LaNb$_3$O$_6$ in P6$_3$22, no spin
functional: r2SCAN meta-GGA
theoretical least direct gap: 1.76 eV

LiSrPO$_4$ in P31c, (10-11) facet
functional: r2SCAN meta-GGA
surface energy: 0.77 J/m2

Nb$_3$As$_2$Te$_2$ in R-3m
functional: optB86b-vdW
density: 7.62 g/cm³
energy above competing phases: 47 meV/atom
states at Fermi level: 0.62 per eV per atom

AgCuB2Se4 in P2221
functional: r2SCAN meta-GGA
energy of formation: -0.14 eV/atom

Zn$_2$AuGaTe$_4$ in I-42m, (110) facet
functional: r2SCAN meta-GGA
surface energy: 0.27 J/m2

Li$_2$TlAl in F-43m
functional: r2SCAN meta-GGA
density: 5.67 g/cm³
energy above competing phases: 43 meV/atom
cohesive energy: 2.39 eV/atom
states at Fermi level: 0.12 per eV per atom

Mg$_3$VS$_4$ in Pm-3m
functional: r2SCAN meta-GGA
density: 3.02 g/cm³
energy above competing phases: 35 meV/atom
cohesive energy: 4.25 eV/atom

ZnPt$_3$O$_6$ in Cmmm, temperature: 300
functional: Boltzmann equation in PET-MAD, on a structure that the potential relaxed and DFT didn't
share of the lattice thermal conductivity that is tunnelling between modes at 300 K by the Boltzmann equation in a learned potential: 1.00 %
share of the heat-carrying phonons' scattering that is by four-phonon collisions at 300 K by the Boltzmann equation in a learned potential: 9.0 %
free path beyond which half of the heat is carried at 300 K by the Boltzmann equation in a learned potential: 100.8 nm
lattice thermal conductivity along a at 300 K by the Boltzmann equation in a learned potential: 21.91 W/(m K)
lattice thermal conductivity along b at 300 K by the Boltzmann equation in a learned potential: 16.43 W/(m K)
lattice thermal conductivity along c at 300 K by the Boltzmann equation in a learned potential: 32.06 W/(m K)

half-Heusler ScPtSb in F-43m
functional: DFT (PBEsol)
bulk modulus: 125 GPa

Fe$_3$Ni$_2$ in I4/mmm
functional: G₀W₀@PBEsol
lifetime of electrons at 2 eV by G0W0 from PBEsol: 2.9 fs
inelastic mean free path of electrons at 2 eV by G0W0 from PBEsol: 1.0 nm
inelastic mean free path of electrons at 5 eV by G0W0 from PBEsol: 1.2 nm
lifetime of holes at 2 eV by G0W0 from PBEsol: 2.5 fs
inelastic mean free path of holes at 2 eV by G0W0 from PBEsol: 0.5 nm
ratio of majority to minority electrons' paths at 2 eV by G0W0 from PBEsol: 20.6

PbBrCl in Pnma
functional: r2SCAN meta-GGA
electronic permittivity by r2SCAN: 5.22

α-GaO(OH) in Pnma, carriers: electrons
functional: PBEsol, with HSE06's band energies
electron mobility from full matrix elements, along the best axis: 240 cm²/(V s)
weighted electron mobility, the mobility times the density-of-states mass to the power 3/2: 40 cm²/(V s)
momentum relaxation time of electrons: 41 fs
size of the Seebeck coefficient with 10¹⁸ electrons per cm³, by that model: 290 μV/K
acoustic phonons' share of the electrons' resistance, to the nearest 5%: 15 %
electrons' density-of-states mass on HSE06's bands: 0.32 mₑ

Na3LiPd2H12 in P-4m2
functional: HSE06 hybrid DFT
theoretical band gap: 3.59 eV

Tl3FeS4 in C2, (110) surface
functional: r2SCAN meta-GGA
remark: may be polar
surface energy: 0.25 J/m2

PdPtSe$_2$ in Pmmm
functional: r2SCAN meta-GGA
volume: 21.8 Å³/atom

Si$_7$C in P-43m, (310) facet
functional: r2SCAN meta-GGA
surface energy: 1.27 J/m2

Cs$_4$SeCl$_2$ in Cmmm
functional: r²SCAN+rVV10
net moment: 0.00 μB/atom

PdPt$_2$ in P6$_3$/mmc
functional: r2SCAN meta-GGA
shear modulus: 49 GPa
Young's modulus: 138 GPa

Ta$_2$N in P-3m1, spin-orbit: if heavy
functional: the bands' velocities (r²SCAN, with PBEsol's spin-orbit correction)
plasma energy in r2SCAN, with any correction for spin-orbit coupling: 6.14 eV

Ti$_4$B$_2$C$_2$O in P-6m2
functional: r2SCAN meta-GGA
volume: 9.6 Å³/atom

Ti$_2$CdN in P6$_3$/mmc
functional: r2SCAN meta-GGA
volume: 14.2 Å³/atom

CuMnPt$_2$O$_6$ in Cmmm, temperature: 300
functional: Boltzmann equation in r²SCAN+U
remark: without scattering by spins
mean lattice thermal conductivity in r2SCAN+U at 300 K: 22.9 W/(m K)
lattice thermal conductivity in its worst direction at 300 K by the Boltzmann equation in r2SCAN+U: 14.91 W/(m K)
ratio of the best direction's lattice thermal conductivity to the worst's at 300 K by the Boltzmann equation in r2SCAN+U: 2.19

2H-CuCoO$_2$
functional: r2SCAN meta-GGA
shear modulus: 78 GPa
Young's modulus: 207 GPa

chalcopyrite ZnSnN$_2$, (111) facet
functional: r2SCAN meta-GGA
remark: may be polar
surface energy: 1.67 J/m2

LiAlW$_2$Si$_3$N$_8$ in P6$_3$/mmc
functional: HSE06 hybrid DFT
theoretical least direct gap: 2.65 eV
theoretical band gap with spin-orbit coupling: 2.57 eV

Hf2ZrO3 in P-62m
functional: r2SCAN meta-GGA
energy of formation: -2.81 eV/atom

In$_2$GaAlSe$_4$ in P3m1, carriers: electrons
functional: a model fitted to full electron-phonon transport (PBEsol, on bands fitted to HSE06's)
best power factor with electrons, as a mean over directions, by a model fitted to full matrix elements: 5.5 μW/(cm K²)

Li$_4$CuZnGe$_2$ in P-4m2
functional: r²SCAN+rVV10, from the optical spectrum
plasma energy of the free electrons: 5.52 eV

Ti$_{23}$N$_{40}$ in I4/mmm
functional: r2SCAN meta-GGA
volume: 10.6 Å³/atom

YMg$_2$ in Fd-3m
functional: r²SCAN, from the Fermi surface
mean plasma frequency: 3.77 eV

FeCoB in Fmmm, (131) surface
functional: r2SCAN meta-GGA
work function: 4.73 eV

MgMn(BO$_3$)$_2$ in R-3
functional: r²SCAN+U
density: 3.75 g/cm³
energy above competing phases: 8 meV/atom